DFT results

## Si(100)-(2×1), with one H on each dimer atom, etch step (*Si)2(*SiH)Si(OCH3) + H2O(g) → (*Si)2Si(OCH3)(OH) + *SiH2 (H2O breaking the Si-Si dimer bond), 1.18 nm² cell
transition-state theory on r2SCAN+rVV10 results
remark: this method missed its lab check on barriers
common logarithm of the rate in s⁻¹ per empty site for crossing the barrier from the gas at 1 Torr and 25 °C: -15.0
common logarithm of the rate in s⁻¹ per empty site for crossing the barrier from the gas at 1 Torr and 250 °C: -7.5
common logarithm of the rate in s⁻¹ per empty site for crossing the barrier from the gas at 1 Torr and 600 °C: -3.4
common logarithm of the rate coefficient in s⁻¹ for crossing the barrier from the adsorbed state at 25 °C: -10.4
common logarithm of the rate coefficient in s⁻¹ for crossing the barrier from the adsorbed state at 250 °C: -0.8
common logarithm of the rate coefficient in s⁻¹ for crossing the barrier from the adsorbed state at 600 °C: 4.3

## amorphous SiO2 with an areal OH density of 4.1 groups/nm², reaction O-H* + SiH2I2 → O-SiH2I* + HI (first ligand exchange), surface supercell of 1.45 nm²
transition-state theory on r2SCAN+rVV10 results
remark: this method missed its lab check on barriers; one patch of a glass that a learned potential made
lg(r/s⁻¹) per free surface site, gas → TS, 1 Torr, 100 °C: -3.3
lg(r/s⁻¹) per free surface site, gas → TS, 1 Torr, 200 °C: -2.7
lg(r/s⁻¹) per free surface site, gas → TS, 1 Torr, 300 °C: -2.3
lg(r/s⁻¹) per free surface site, gas → TS, 1 Torr, 400 °C: -1.9
log10 of the rate coefficient in s⁻¹ for crossing the barrier out of the adsorbed state at 100 °C: 0.2
log10 of the rate coefficient in s⁻¹ for crossing the barrier out of the adsorbed state at 200 °C: 2.6